Simulation summary

WC predicts that WAl2 [Fm-3m] has an average DOS within approximately ±0.2 eV of the Fermi level of 1.161 states/eV per atom and an average band velocity magnitude at E_F of 3.747 10⁵ m/s.

PBE gives RbAu3NI [P3m1] (remark: doubtful: it relaxed to a cell whose proportions differ from the given one's by over 8%) an average DOS within approximately ±0.2 eV of the Fermi level of 0.062 states/eV per atom.